Compound & Case & Method & Remark & Electron affinity (from the bulk band edge, mean of both faces) [eV] \\
\hline
slab model of the monoclinic HfO2 (001) surface (P21/c, free-standing, 6 cation layers) & with 2 adsorbed H2O per face in a 26 Å² surface unit cell & r²SCAN+rVV10 & not checked against measurements; sensitive to the arrangement of H; the k-mesh can miss a band edge & 1.73 \\